Calculated properties

formula & functional & remark & nearest Co neighbor distance at the minimum-energy binding site [angstrom] & h$_{ad}$ at the global-minimum site (zero at the clean surface's outermost atom) [angstrom] & Bader charge at the preferred adsorption site [e] & unsigned Hirshfeld spin moment of the adatom in its ground-state adsorption site [μ_B] & ΔE(hcp − fcc) [eV] \\
\hline
single Ir adatom on fcc Co(111) & RPBE & - & 2.35 & 1.82 & -0.45 & 1.45 & -0.120 \\
a single Mo adatom on two layers of pseudomorphic Co on Cu(111) & DFT-PBEsol & the added element's arrangement is assumed & 2.18 & 1.51 & 0.42 & 0.75 & -0.413 \\